KTiIO$_{6}$ in P312 by HSE06, of the electrons alone, at long wavelengths → n$_{max}$ − n$_{min}$ 0.363, refr. index 1.769
Zr3SiO8 in I-42m by r2SCANh, of the electrons alone, at long wavelengths → n$_{max}$ − n$_{min}$ 0.063, refr. index 2.099
CuAlTeS in Cc by r2SCANh, of the electrons alone, at long wavelengths → n$_{max}$ − n$_{min}$ 0.023, refr. index 2.624
indium metaphosphate in Cc by r2SCAN, of the electrons alone, at long wavelengths → n$_{max}$ − n$_{min}$ 0.021, refr. index 1.597